Cu3TiTe4 in P-43m, No. 215 was studied in r2SCAN+rVV10, where its Cu 3d orbital occupancy per atom equals 9.7, its normalized first moment of the occupied Cu 3d projected density of states about E_F equals -2.50 eV, its Ti 3d orbital occupancy per atom equals 2.9, its normalized first moment of the occupied Ti 3d projected density of states about E_F equals -1.67 eV, its Te 5s orbital occupancy per atom equals 1.8 and its normalized first moment of the occupied Te 5s projected density of states about E_F equals -11.06 eV.